We ran r2SCAN on Os$_3$Sb$_2$As$_4$ [P2$_1$] and found that its shear modulus is 116 GPa and its Young's modulus is 281 GPa.
When CeLuPaO6 [Imm2] is calculated with r2SCAN+U, the shear modulus is 86 GPa and the Young's modulus is 228 GPa.
We ran PBE on PdPt3Al2 [P21/m] (no spin) and found that its shear modulus is 59 GPa and its Young's modulus is 161 GPa.
We ran r2SCAN on TiGe2O6 [P42/mnm] and found that its shear modulus is 137.1 GPa and its Young's modulus is 347 GPa.
We ran r2SCAN+U on Cs$_2$CdNiF$_6$ [Fm$\bar{3}$m] and found that its shear modulus is 36 GPa and its Young's modulus is 92 GPa.
Measurements on K2SO4 (Pnma) find a shear modulus of 17.4 GPa and a Young's modulus of 44.1 GPa. When K$_2$SO$_4$ [P$\bar{3}$m1] is calculated with r2SCAN+rVV10, the shear modulus is 17 GPa and the Young's modulus is 44 GPa.
When Tl4YAgTe4 [P21/m] is calculated with r2SCAN+rVV10, the shear modulus is 10 GPa and the Young's modulus is 28 GPa.
When Li$_2$EuBe$_2$Si$_2$ [R$\bar{3}$m] is calculated with r2SCAN+rVV10, the shear modulus is 55.8 GPa and the Young's modulus is 126 GPa.
When 1H-CaAlSi [P$\bar{6}$m2] is calculated with r2SCAN, the shear modulus is 43 GPa and the Young's modulus is 105 GPa.
We ran r2SCAN on EuMnSi [P4/nmm] and found that its shear modulus is 35.7 GPa and its Young's modulus is 87 GPa.
When NbVC$_2$ [I4$_1$/amd] is calculated with r2SCAN, the shear modulus is 201 GPa and the Young's modulus is 489 GPa.
When RbCo$_2$O$_3$(TeO$_3$) [R3] is calculated with r2SCAN+rVV10, the shear modulus is 24 GPa and the Young's modulus is 61 GPa.
We ran r2SCAN on YbPdCu4 [F-43m] and found that its shear modulus is 53 GPa and its Young's modulus is 138 GPa.
We ran r2SCAN on Cs2Sc2Sn3O10 [C2/m] (no spin) and found that its shear modulus is 44 GPa and its Young's modulus is 116 GPa.
We ran r2SCAN+rVV10 on MgAgAs-type ScAuSn and found that its shear modulus is 53 GPa and its Young's modulus is 135 GPa.
Experiment gives NiF2 (rutile, P42/mnm) a shear modulus of 45.9 GPa (300 K, Hill average from single-crystal elastic constants, ultrasonic pulse). When NiF$_2$ [P$\bar{3}$1m] is calculated with r2SCAN+rVV10, the shear modulus is 48.4 GPa and the Young's modulus is 129 GPa.
We ran r2SCAN on ScPt$_2$ [Fd$\bar{3}$m] and found that its shear modulus is 85 GPa and its Young's modulus is 222 GPa.
We ran r2SCAN on Lu$_3$RhPt$_2$Sn$_3$ [P$\bar{6}$2m] and found that its shear modulus is 55 GPa and its Young's modulus is 145 GPa.
When Mo$_2$FeB$_2$ [Immm] is calculated with r2SCAN, the shear modulus is 186 GPa and the Young's modulus is 459 GPa.
We ran PBE on Ti$_2$MoIr$_3$Ga$_3$ [P6$_3$/mcm] and found that its shear modulus is 43.6 GPa and its Young's modulus is 122 GPa.
When ZrGeP [P4/nmm] is calculated with r2SCAN, the shear modulus is 54 GPa and the Young's modulus is 142 GPa.
When TlHgSbTe$_3$ [Cmcm] is calculated with r2SCAN+rVV10, the shear modulus is 16 GPa and the Young's modulus is 41 GPa.
When TaFeGe [Ima2] (no spin) is calculated with r2SCAN, the shear modulus is 96 GPa and the Young's modulus is 252 GPa.
We ran r2SCAN+rVV10 on BiAl2SbO6 [No. 2] and found that its shear modulus is 35 GPa and its Young's modulus is 85 GPa.